crystal	system	theory	remark	shortest nonbonded distance from adsorbate N to surface Ti [Å]	largest change in F-N bond length on adsorption [Å]
NF3 adsorbed on TiN(111), with a full layer of O in the places of the next N	coverage 1.08 per nm², intact	r²SCAN+rVV10	an idealized termination; at best metastable, as a reacted form is lower in r2SCAN+rVV10	3.38	-0.002